Crystal  Case  Theory  Remark  Initial-state Ga 1s core-level shift (CLS) from the mean Ga binding energy in the defect-free film [eV]  ΔEB(Ga 1s, initial state) with respect to the same site in the defect-free cell [eV]
a-InGaZnO4  Ga atom (bonded to 5 O; 3.80 Å from the defect) at interstitial H (charge -1; as H on metal; nearest metals Zn at 1.6 Å, Ga at 1.7 Å, Zn at 3.0 Å, Zn at 3.2 Å and Ga at 3.3 Å)  r²SCAN  not checked against measurements; a learned potential made the glass; usually not the lowest form at this charge; without the cell's charged background, about 0.2 eV higher per unit of positive charge; with the core hole its sign may differ  0.09  -0.04
amorphous In-Ga-Zn-O (In:Ga:Zn = 2:1:2)  Ga atom (bonded to 4 O; 3.35 Å from the defect) at an O vacancy holding one H (charge -1; as H on metal; the missing O was bonded to 3 In and 1 Ga; nearest metals Ga at 1.6 Å, In at 2.2 Å, In at 2.4 Å, In at 2.5 Å and Ga at 3.4 Å)  r²SCAN  not checked against measurements; a learned potential made the glass; it may ionize in a larger cell; metals trap two of the electrons, and in HSE06 such forms are almost never as stable as charge +1; includes a lasting rearrangement of the glass; without the cell's charged background, about 0.2 eV higher per unit of positive charge; with the core hole its sign may differ  0.27  0.19
amorphous In-Ga-Zn-O (In:Ga:Zn = 1:3:2)  Ga atom (bonded to 4 O; 2.98 Å from the defect) at interstitial H (charge -1; as a hydroxyl; nearest metals Ga at 2.3 Å, Zn at 2.5 Å, Ga at 2.8 Å, Zn at 2.8 Å and Ga at 2.9 Å)  r²SCAN  not checked against measurements; a learned potential made the glass; metals trap two of the electrons, and in HSE06 such forms are almost never as stable as charge +1; without the cell's charged background, about 0.2 eV higher per unit of positive charge; with the core hole its sign may differ  0.08  0.00
amorphous In-Ga-Zn-O (In:Ga:Zn = 1:4:1)  Ga atom (bonded to 4 O; 3.21 Å from the defect) at an O vacancy holding two H (charge 0; as two H on metals; the missing O was bonded to 1 In and 2 Ga; nearest metals Ga at 2.1 Å, Ga at 2.4 Å, In at 2.5 Å, Ga at 2.9 Å and Ga at 3.3 Å)  r²SCAN  not checked against measurements; a learned potential made the glass; with the core hole its sign may differ  -0.09  0.01
a-Ga2O3  Ga atom (with a share of the trapped electrons; neighbours O at 1.87, 1.87 and 1.88 Å; nearest metal Ga at 2.36 Å; 4.85 Å from the defect) at an O vacancy holding one H (charge -1; as H on metal; the missing O was bonded to 3 Ga; nearest metals Ga at 1.6 Å, Ga at 1.9 Å, Ga at 2.4 Å, Ga at 3.2 Å and Ga at 3.5 Å)  r²SCAN  not checked against measurements; a learned potential made the glass; metals trap two of the electrons, and in HSE06 such forms are almost never as stable as charge +1; without the cell's charged background, about 0.2 eV higher per unit of positive charge; with the core hole its sign may differ  -0.26  0.07
amorphous In-Ga-Zn-O (In:Ga:Zn = 3:1:2)  Ga atom (bonded to 5 O; 3.14 Å from the defect) at interstitial H (charge -1; as H on metal; nearest metals Zn at 1.6 Å, Zn at 1.7 Å, Ga at 3.1 Å, In at 3.3 Å and In at 3.3 Å)  r²SCAN  not checked against measurements; a learned potential made the glass; usually not the lowest form at this charge; without the cell's charged background, about 0.2 eV higher per unit of positive charge; with the core hole its sign may differ  -0.01  -0.06
a-GaZnO (Ga:Zn = 5:1)  Ga atom (bonded to 4 O; 3.95 Å from the defect) at an O vacancy holding one H (charge +1; as H on metal; the missing O was bonded to 3 Ga; nearest metals Ga at 2.0 Å, Ga at 2.4 Å, Ga at 2.5 Å, Ga at 3.1 Å and Zn at 3.5 Å)  r²SCAN  not checked against measurements; a learned potential made the glass; without the cell's charged background, about 0.2 eV higher per unit of positive charge; with the core hole its sign may differ  -0.22  -0.04
a-GaZnO (Ga:Zn = 1:1)  Ga atom (neighbours O at 1.83, 1.85 and 1.91 Å; H at 1.56 Å; nearest metal Zn at 2.85 Å; 1.56 Å from the defect) at interstitial H (charge -1; as H on metal; nearest metals Ga at 1.6 Å, Zn at 2.4 Å, Ga at 3.0 Å, Ga at 3.2 Å and Zn at 3.3 Å)  r²SCAN  not checked against measurements; a learned potential made the glass; usually not the lowest form at this charge; without the cell's charged background, about 0.2 eV higher per unit of positive charge; with the core hole its sign may differ  -0.27  -0.28
a-InGaO (In:Ga = 1:2)  Ga atom (bonded to 4 O; 3.56 Å from the defect) at interstitial H (charge +1; as a hydroxyl; nearest metals Ga at 2.5 Å, Ga at 2.5 Å, Ga at 2.7 Å, Ga at 3.3 Å and Ga at 3.5 Å)  r²SCAN  not checked against measurements; a learned potential made the glass; without the cell's charged background, about 0.2 eV higher per unit of positive charge; with the core hole its sign may differ  -0.22  0.21
amorphous In-Ga-Zn oxide (In:Ga:Zn = 4:2:3)  Ga atom (bonded to 4 O; 3.72 Å from the defect) at an O vacancy (charge +2; the missing O was bonded to 2 In, 1 Ga and 1 Zn; nearest metals Ga at 2.0 Å, In at 2.1 Å, In at 2.5 Å, Zn at 2.6 Å and Zn at 3.2 Å)  r²SCAN  not checked against measurements; a learned potential made the glass; without the cell's charged background, about 0.2 eV higher per unit of positive charge; with the core hole its sign may differ  -0.01  0.20
a-GaZnO (Ga:Zn = 1:2)  Ga atom (with a share of the trapped electrons; neighbours O at 1.86, 1.88 and 2.12 Å; nearest metal Zn at 2.49 Å; 1.48 Å from the defect) at an O vacancy (charge 0; the missing O was bonded to 1 Ga and 2 Zn; nearest metals Zn at 1.4 Å, Ga at 1.5 Å, Zn at 2.2 Å, Ga at 3.2 Å and Ga at 3.5 Å)  r²SCAN  not checked against measurements; a learned potential made the glass; with the core hole its sign may differ  0.04  0.29
amorphous In-Ga-Zn-O (In:Ga:Zn = 3:2:1)  Ga atom (bonded to 5 O; 3.25 Å from the defect) at an O vacancy holding two H (charge +2; as one H on metal and a hydroxyl; the missing O was bonded to 2 In, 1 Ga and 1 Zn; nearest metals Ga at 1.9 Å, Zn at 2.4 Å, In at 2.7 Å, In at 3.0 Å and In at 3.7 Å)  r²SCAN  not checked against measurements; a learned potential made the glass; without the cell's charged background, about 0.2 eV higher per unit of positive charge; with the core hole its sign may differ  -0.12  0.09
amorphous In-Ga-Zn-O (In:Ga:Zn = 1:1:4)  Ga atom (bonded to 5 O; 3.16 Å from the defect) at interstitial H (charge +1; as a hydroxyl; nearest metals Zn at 2.3 Å, Zn at 2.4 Å, Zn at 2.4 Å, In at 2.5 Å and Zn at 2.6 Å)  r²SCAN  not checked against measurements; a learned potential made the glass; includes a lasting rearrangement of the glass; without the cell's charged background, about 0.2 eV higher per unit of positive charge; with the core hole its sign may differ  -0.03  0.00
a-InGaO (In:Ga = 1:1)  Ga atom (bonded to 5 O; 3.28 Å from the defect) at an O vacancy (charge +2; the missing O was bonded to 2 In and 1 Ga; nearest metals In at 2.1 Å, In at 2.7 Å, Ga at 3.0 Å, Ga at 3.1 Å and Ga at 3.2 Å)  r²SCAN  not checked against measurements; a learned potential made the glass; includes a lasting rearrangement of the glass; without the cell's charged background, about 0.2 eV higher per unit of positive charge; with the core hole its sign may differ  -0.28  0.19
a-GaZnO (Ga:Zn = 1:5)  Ga atom (neighbours O at 1.83, 1.83 and 1.87 Å; H at 1.61 Å; nearest metal Zn at 2.89 Å; 1.61 Å from the defect) at interstitial H (charge -1; as H on metal; nearest metals Ga at 1.6 Å, Zn at 2.0 Å, Zn at 2.8 Å, Zn at 2.9 Å and Zn at 3.1 Å)  r²SCAN  not checked against measurements; a learned potential made the glass; usually not the lowest form at this charge; includes a lasting rearrangement of the glass; without the cell's charged background, about 0.2 eV higher per unit of positive charge; with the core hole its sign may differ  -0.12  -0.25
amorphous In-Ga-Zn-O (In:Ga:Zn = 4:1:1)  Ga atom (bonded to 5 O; 3.44 Å from the defect) at interstitial H (charge +1; as a hydroxyl; nearest metals In at 2.7 Å, In at 2.8 Å, In at 2.9 Å, In at 3.0 Å and In at 3.1 Å)  r²SCAN  not checked against measurements; a learned potential made the glass; includes a lasting rearrangement of the glass; without the cell's charged background, about 0.2 eV higher per unit of positive charge; with the core hole its sign may differ  0.18  0.07
amorphous In-Ga-Zn oxide (In:Ga:Zn = 1:2:1)  Ga atom (bonded to 4 O; 2.42 Å from the defect) at interstitial H (charge +1; as a hydroxyl; nearest metals Ga at 2.4 Å, Ga at 2.4 Å, Ga at 2.7 Å, Ga at 2.8 Å and Ga at 3.2 Å)  r²SCAN  not checked against measurements; a learned potential made the glass; includes a lasting rearrangement of the glass; without the cell's charged background, about 0.2 eV higher per unit of positive charge; with the core hole its sign may differ  -0.06  0.09
amorphous In-Ga-Zn oxide (In:Ga:Zn = 2:2:1)  Ga atom (bonded to 4 O; 3.90 Å from the defect) at interstitial H (charge -1; as a hydroxyl; nearest metals In at 2.6 Å, In at 2.8 Å, In at 2.9 Å, Ga at 3.0 Å and In at 3.1 Å)  r²SCAN  not checked against measurements; a learned potential made the glass; the structure isn't a minimum in HSE06; metals trap two of the electrons, and in HSE06 such forms are almost never as stable as charge +1; includes a lasting rearrangement of the glass; without the cell's charged background, about 0.2 eV higher per unit of positive charge; with the core hole its sign may differ  0.01  0.14